Computed values

When the reaction Ni(CH2CHCH2)2* → Ni(CH2CHCH2)(CH2CHCH)* + H* on Ni-terminated δ-Ni2Si(100) (axes b < a < c) precovered with 4.8 I per nm² (1.05 nm² surface supercell) is calculated with harmonic transition-state theory on RPBE//rev-vdW-DF2 (remark: may be too fast, as any rise to the separated fragments isn't counted), the log10 of the reaction probability per collision from the gas (300 °C, if the layer doesn't block it) is -26.7.

We ran r2SCAN ΔSCF on r2SCAN+rVV10 geometries on a surface Ti atom (bonded to H and 5 N; 0.1 Å above the adsorbate-free surface's top heavy atom) beside the adsorbed product of the step N2H4 → NHNH2* + H* (N2H4 dissociates at a bond to H) on bare TiN(100) (coverage 0.86 per nm²) (remark: its lab check passed, but had no case like this; the program warned about the relaxation's electronic state; its calibration, in a metal, may not carry over; the product may have lower forms) and found that its core-level Ti 2p3/2 binding energy (from the Fermi level, calibrated to one measured line) is 455.02 eV.